First-principles data

| compound | case | method | remark | result |
|---|---|---|---|---|
| methylated amorphous SiO2 (a model of SiOCH), with 2.8 Si-CH3 and 1.4 OH per nm², carrying the product of O-H* + Mo(C6H6)2 → O-Mo(C6H6)(C6H6·H)* | reaction Mo(C6H6)(C6H6·H)* + H2 → MoH(C6H6)* + C6H6·H2, lateral cell area 1.45 nm², under 10 Pa of gas | transition-state theory on r2SCAN+rVV10 | not checked against measurements; a lower path may exist; one patch of a glass that a learned potential made; the slab may have a lower form; with estimated vibrations | log10 of the frequency factor for reaction of the adsorbed molecule in s⁻¹ at 250 °C 10.0; base-10 logarithm of the unimolecular rate constant from the adsorbed state in s⁻¹ at 250 °C 2.1 |
| bare copper(111) | reaction Ru(tmm)(CO)3 → Ru(tmm)(CO)2* + CO* (Ru(tmm)(CO)3 = tricarbonyl(trimethylenemethane)ruthenium) at a full inhibitor layer of thiophene (bound by thiophene → C4H3S* + ½ H2; 4.7 per nm²), less one molecule per cell,, lateral cell area 1.48 nm², under 10 Pa of gas | transition-state theory on optB88-vdW//r2SCAN+rVV10 | not checked against measurements; from a constrained structure, not a true saddle; the inhibitors move aside, over an unknown barrier; with estimated vibrations | base-10 logarithm of the unimolecular rate constant from the adsorbed state in s⁻¹ at 250 °C -10.4 |
| bare Ru(0001) | H2 adsorbed on a full inhibitor layer of 1,3-dimethylimidazol-2-ylidene (bound by IMe → C5H7N2* + ½ H2; 3.8 per nm²), 1.57 nm² cell, gas at 10 Pa | transition-state theory on rev-vdW-DF2//r2SCAN+rVV10 | r2SCAN+rVV10 missed its lab check on layers' densities and losses | base-10 logarithm of the equilibrium fractional coverage of the intact adsorbate at 250 °C, without reactions -7.4 |
| bare tungsten(110) | reaction Hf(NMe2)4 → C8H23HfN4* + H* (by C-H scission; Hf(NMe2)4 = tetrakis(dimethylamido)hafnium) at a full inhibitor layer of butanethiol (bound by BuSH → C4H9S* + ½ H2; 6.1 per nm²), less one molecule per cell,, lateral cell area 1.48 nm², under 10 Pa of gas | transition-state theory on optB88-vdW//r2SCAN+rVV10 | not checked against measurements; a higher saddle may lie on the way; a product has no bond to the surface, and might desorb; an unconfirmed saddle; the reference layer relaxed to a lower form; with estimated vibrations | lg(r_net / s⁻¹) per site, competing pathways excluded, T = 150 °C -29.5; lg(r_net / s⁻¹) per site, competing pathways excluded, T = 250 °C -25.2; lg(r_net / s⁻¹) per site, competing pathways excluded, T = 350 °C -22.2 |
| amorphous HfO₂ surface bearing 6.7 OH groups per nm² | diethylzinc adsorbed on a full inhibitor layer of butanethiol (bound by BuSH + OH* → C4H9S* + H2O; 3.3 per nm²), lateral cell area 1.19 nm², under 10 Pa of gas | transition-state theory on HSE06-D3(BJ)//r2SCAN+rVV10 | not checked against measurements; one patch of a glass that a learned potential made; with estimated vibrations | base-10 logarithm of the equilibrium fractional coverage of the intact adsorbate at 250 °C, without reactions -7.6 |
| clean (100) surface of TiN | reaction [C4H9S]* + SiH3(NSi2H6) → NSi2H6* + [C4H9S]SiH3 at a full inhibitor layer of butanethiol (bound by BuSH → C4H9S* + ½ H2; 5.6 per nm²), less one molecule per cell,, surface cell area 1.78 nm² | optB88-vdW//r2SCAN+rVV10 | not checked against measurements; a higher saddle may lie on the way; an unconfirmed saddle; other bonds change too; the reference layer relaxed to a lower form | transition-state energy relative to the separated reactants 1.52 eV |
| hydroxylated monoclinic ZrO2(-111), with 4.5 bridging OH per nm², carrying the product of O-H* + Ru(dmpd)2 → O-Ru(dmpd)* + Hdmpd | reaction Ru(dmpd)* + H2 → RuH* + Hdmpd, 1.33 nm² cell | r2SCAN+rVV10 | not checked against measurements; includes a rearrangement of the surface; the precursor's own reaction is doubtful | E_a from the adsorbed state 0.92 eV |
| a-MoO₃ with 4.1 OH/nm² (Mo native oxide model) | reaction C6H11* + H2 → C6H12 + H* at a full inhibitor layer of 3-hexyne (bound by hexyne + H* → C6H11*; 2.7 per nm²), lateral cell area 1.46 nm², under 10 Pa of gas | transition-state theory on HSE06-D3(BJ)//r2SCAN+rVV10 | r2SCAN+rVV10 missed its lab check on layers' densities and losses; one patch of a glass that a learned potential made | Arrhenius activation energy for reaction from the adsorbed state (250 °C) 1.73 eV; base-10 logarithm of the unimolecular rate constant from the adsorbed state in s⁻¹ at 250 °C -4.4; log10 of the reaction probability at 250 °C -18.0 |
| amorphous Al₂O₃ surface bearing 7.2 OH groups per nm² | reaction O-H* + MoCl5 → O-MoCl4* + HCl at a full inhibitor layer of FC6H4NH2 (bound by FC6H4NH2 + OH* → C6H5NF* + H2O; 3.6 per nm²), surface cell area 1.11 nm² | optB88-vdW//r2SCAN+rVV10 | not checked against measurements; from a constrained structure, not a true saddle; one patch of a glass that a learned potential made; the slab has a lower form | transition-state energy relative to the separated reactants 0.61 eV; shift of the transition-state energy by the inhibitor, inhibited less uninhibited surface, each at its best site 1.84 eV |
| bare molybdenum(110) | reaction HfCp2Me2 → HfC6H8* + C5H5* + CH3* (in which further bonds part too; HfCp2Me2 = bis(cyclopentadienyl)dimethylhafnium), surface cell area 1.12 nm² | r2SCAN+rVV10 | other bonds change too; the saddle covers only part of the step | Bader charge on the reacting Hf atom in the transition state 1.77 e |
| β-Si3N4(0001) with 6.0 OH and 6.0 NH per nm², carrying the product of O-H* + Ru(EtCp)(NC4H4) → O-Ru(EtCp)* + pyrrole | reaction Ru(EtCp)* + H2 → RuH(EtCp)* + H* (with that H on an atom that held the fragment), lateral cell area 1.50 nm², under 10 Pa of gas | transition-state theory on ωB97M-V//r2SCAN+rVV10 | not checked against measurements; the slab has a lower form | Arrhenius activation energy for reaction from the adsorbed state (250 °C) 1.04 eV; base-10 logarithm of the unimolecular rate constant from the adsorbed state in s⁻¹ at 250 °C 2.9; log k_b (base 10, backward reaction, s⁻¹) at 250 °C 7.8; log10 of the site-normalised forward rate (s⁻¹) at 250 °C, reverse step neglected -2.5 |